ZrTiO4(001) surface (P2/c, monoclinic), 5.2 Å film by LDA -> surface energy γ 1.29 J m⁻²
FeB-type HfSi(010) surface, 9.4 Å film by rev-vdW-DF2 (remark: doubtful: it includes the strain energy of another functional's geometry) -> surface energy γ 2.15 J m⁻²